Task: estimate the DFT (r2SCAN) result for LaNi6Ge4 [P-6m2].
Answer: density 8.44 g/cm³, energy above competing phases 42 meV/atom, cohesive energy 4.74 eV/atom and states at Fermi level 0.59 per eV per atom

Task: estimate the DFT (r2SCAN) result for ScZrS2 [R-3m] (spin polarisation off).
Answer: density 4.69 g/cm³, cohesive energy 5.73 eV/atom and states at Fermi level 0.54 per eV per atom

Task: estimate the DFT (r2SCAN) result for SrPt4As6 [C2/c].
Answer: density 10.04 g/cm³, energy above competing phases -36 meV/atom and cohesive energy 4.55 eV/atom

Task: estimate the r2SCAN+rVV10 result for SnTe3 [P21/m].
Answer: density 6.21 g/cm³, energy above competing phases 68 meV/atom, cohesive energy 2.82 eV/atom and states at Fermi level 0.12 per eV per atom

Task: estimate the DFT (r2SCAN) result for CdAl2Se4 [Fd-3m].
Answer: density 4.99 g/cm³ and cohesive energy 3.54 eV/atom
Experiment gives CdAl2Se4 (Fd-3m) a density of 5.13 g/cm³ (spinel, calculated from X-ray cell; phase made at 4.5 GPa and 400 C).

Task: estimate the DFT (r2SCAN) result for stillwellite-type BaBAsO5.
Answer: density 4.57 g/cm³, energy above competing phases -22 meV/atom and cohesive energy 5.56 eV/atom

Q: What does DFT (r2SCAN) give for Sr3CuZn3 [C2/m]?
A: The density is 4.52 g/cm³, the energy above competing phases is 22 meV/atom, the cohesive energy is 2.12 eV/atom and the states at Fermi level is 0.70 per eV per atom.

Q: What does DFT (r2SCAN) give for Ca2TiO4 [I4/mmm]?
A: The density is 3.69 g/cm³, the energy above competing phases is 44 meV/atom and the cohesive energy is 6.22 eV/atom.

Task: estimate the DFT (r2SCAN) result for YZn3P3 [P63/mmc].
Answer: density 4.64 g/cm³, energy above competing phases -17 meV/atom and cohesive energy 3.42 eV/atom

Task: estimate the r2SCAN+U result for Li6Mn2O7 [P-1].
Answer: density 3.39 g/cm³ and energy above competing phases 31 meV/atom

Task: estimate the DFT (r2SCAN) result for TbPt7Ge2 [I4/mmm].
Answer: density 16.37 g/cm³, energy above competing phases 108 meV/atom and states at Fermi level 0.37 per eV per atom

Q: What does DFT (r2SCAN) give for La36NbW5O72 [P-1]?
A: The density is 6.51 g/cm³, the energy above competing phases is 9 meV/atom, the cohesive energy is 6.94 eV/atom and the states at Fermi level is 0.22 per eV per atom.

Q: What does optB86b-vdW give for hexagonal Rb3Bi [P63/mmc]?
A: The density is 3.86 g/cm³, the energy above competing phases is -79 meV/atom and the states at Fermi level is 0.05 per eV per atom.
As measured, Rb3Bi (cubic) has a density of 4.27 g/cm³ (X-ray density).

Task: estimate the DFT (r2SCAN) result for PbZrO3 [Amm2].
Answer: density 7.84 g/cm³ and cohesive energy 6.11 eV/atom
Experiment gives PbZrO3 (Pbam) a density of 8.3 g/cm³.

Task: estimate the DFT (r2SCAN) result for orthorhombic strontium zirconium oxide [Pnma].
Answer: density 5.43 g/cm³, energy above competing phases -38 meV/atom and cohesive energy 6.78 eV/atom
In the lab, SrZrO3 (Pnma) shows a density of 5.45 g/cm³.

Task: estimate the DFT (r2SCAN) result for Sc4TiCo5 [P4/mmm].
Answer: density 5.78 g/cm³, energy above competing phases 6 meV/atom, cohesive energy 4.75 eV/atom and states at Fermi level 0.35 per eV per atom

Q: What does DFT (r2SCAN) give for CaNiIn4 [Cmcm]?
A: The density is 6.90 g/cm³, the energy above competing phases is 14 meV/atom, the cohesive energy is 3.10 eV/atom and the states at Fermi level is 0.34 per eV per atom.

Task: estimate the DFT (r2SCAN) result for Tc2Co3Al [Cmmm].
Answer: density 8.77 g/cm³, energy above competing phases 130 meV/atom, cohesive energy 5.13 eV/atom and states at Fermi level 0.40 per eV per atom

Task: estimate the r2SCAN+rVV10 result for ordered MgSnAs1.5P0.5 [C2].
Answer: density 4.21 g/cm³, energy above competing phases 2 meV/atom and cohesive energy 3.31 eV/atom

Q: What does DFT (r2SCAN) give for LiCu3W4O16 [P1]?
A: The density is 7.44 g/cm³, the energy above competing phases is 32 meV/atom and the cohesive energy is 5.64 eV/atom.

Q: What does r2SCAN+rVV10 give for Ba3SbAs [P21/c]?
A: The density is 4.96 g/cm³, the energy above competing phases is 28 meV/atom and the cohesive energy is 3.80 eV/atom.

Q: What does DFT (r2SCAN) give for Ta4NbRh [Cmmm]?
A: The density is 14.86 g/cm³, the energy above competing phases is 9 meV/atom, the cohesive energy is 7.53 eV/atom and the states at Fermi level is 0.53 per eV per atom.

Task: estimate the r2SCAN+rVV10 result for Ru2Ge3 [P-4c2].
Answer: density 9.22 g/cm³, energy above competing phases 7 meV/atom and cohesive energy 5.45 eV/atom
When Ru2Ge3 (orthorhombic, Pbcn) is measured, the density is 9.23 g/cm³.

Q: What does DFT (PBEsol) give for Nb5Te4 [I4/m]?
A: The density is 8.45 g/cm³, the energy above competing phases is -6 meV/atom and the states at Fermi level is 0.59 per eV per atom.

Q: What does DFT (r2SCAN) give for RbYP2O7 [P21/c]?
A: The density is 3.25 g/cm³, the energy above competing phases is 0 meV/atom and the cohesive energy is 5.78 eV/atom.

Q: What does hybrid DFT (HSE06) give for Y15Ag16RhSe32 [P1]?
A: The density is 5.98 g/cm³ and the energy above competing phases is 25 meV/atom.

Q: What does DFT (r2SCAN) give for ScZrMnNi3 [R3m]?
A: The density is 7.13 g/cm³, the energy above competing phases is 16 meV/atom, the cohesive energy is 4.87 eV/atom and the states at Fermi level is 0.76 per eV per atom.

Q: What does DFT (r2SCAN) give for Ca2TiRuO6 [P21/c]?
A: The density is 4.80 g/cm³, the energy above competing phases is 5 meV/atom, the cohesive energy is 5.98 eV/atom and the states at Fermi level is 0.26 per eV per atom.

Task: estimate the DFT (r2SCAN) result for Ba3In(BO3)3 [R-3].
Answer: density 5.27 g/cm³, energy above competing phases -32 meV/atom and cohesive energy 6.12 eV/atom

Task: estimate the r2SCAN+rVV10 result for GeSb4Se4 [P-3m1].
Answer: density 5.93 g/cm³, energy above competing phases 35 meV/atom, cohesive energy 3.06 eV/atom and states at Fermi level 0.01 per eV per atom

Q: What does DFT (r2SCAN) give for La2Ni3 [Cmce]?
A: The density is 7.96 g/cm³, the energy above competing phases is 3 meV/atom, the cohesive energy is 4.62 eV/atom and the states at Fermi level is 0.84 per eV per atom.

Task: estimate the r2SCAN+rVV10 result for Sc5SbTe5 [C2/m].
Answer: density 5.50 g/cm³, energy above competing phases 25 meV/atom, cohesive energy 4.68 eV/atom and states at Fermi level 0.41 per eV per atom